Computed values

| Crystal | System | Functional | Remark | Result |
|---|---|---|---|---|
| amorphous InGaZnO4 (cooled at 270 K/ps) | O atom (bonded to 2 In and 1 Ga; to 2 In, 1 Ga and 1 Zn without the defect; 3.06 Å from the defect) at an O vacancy (charge +2; the missing O was bonded to 1 In, 1 Ga and 1 Zn; nearest metals In at 2.6 Å, Zn at 2.7 Å, Zn at 2.8 Å, Ga at 2.9 Å and In at 3.1 Å) | r2SCAN | not checked against measurements; a learned potential made the glass; includes a lasting rearrangement of the glass; without the cell's charged background, about 0.2 eV higher per unit of positive charge; with the core hole its sign may differ | O 1s BE shift (initial state only) vs. mean O BE of the defect-free film 0.04 eV; initial-state O 1s core-level shift (CLS) from the same atom's binding energy in the pristine structure -0.40 eV |
| indium gallium oxide (amorphous, 2 In per 1 Ga) | O atom (neighbours Ga at 2.04 Å (which has 6 O), In at 2.12 Å (5 O), In at 2.19 Å (6 O), In at 2.26 Å (7 O)), defect-free, quenched sample 2 | r2SCAN | not checked against measurements; a learned potential made the glass | O 1s BE shift (initial state only) vs. mean O BE of the defect-free film 0.57 eV |